Computed values

Compound	System	Functional	Remark	Result
the gas-phase dissociation SiH2(OiPr) → SiH(OiPr) + H	-	B2GP-PLYP-D3(BJ)//ωB97X-D3(BJ)	not checked against measurements	BDE at 0 K 2.30 eV
clean, distorted cubic TaN(100) surface	Br atom (bonded to Ta of the surface) of reacted HBr (split into Br (on Ta) and H (on Ta)), coverage 0.65 per nm²	r2SCAN+rVV10	the thin slab distorts; the surface is metastable, as it has a lower form; other products may be lower	Br–Ta(surf) bond length 2.56 Å; height h above the top non-H atom of the adsorbate-free slab 2.0 Å
bond scission in adsorbed SiH2Br2 yielding SiHBr2* + H* on the Si/Ti-terminated (131) plane of the C54 polymorph of TiSi2 (Miller indices for a < b < c)	-	optB88-vdW//rev-vdW-DF2	the same calculation in rev-vdW-DF2 missed its lab check; the barrier may be too low, as DFT didn't follow the whole path; it probably has a faster way to split	Ea,app (from the gas-phase reactant) -1.60 eV
Ge replacing Cu at the Σ5 [001](210) symmetrical tilt boundary of fcc Cu	one Ge atom per 0.14 nm² of boundary, pulled along its normal at 0 K with the lateral lattice held, 30-site bicrystal 3.6 Å across at its narrowest with boundaries 12 Å apart, strain counted from the clean bicrystal's length, tension positive	DFT (PBEsol)	-	stress along the loading direction at 16.5% strain 16.5 GPa; stress along the loading direction at 17.25% strain 16.8 GPa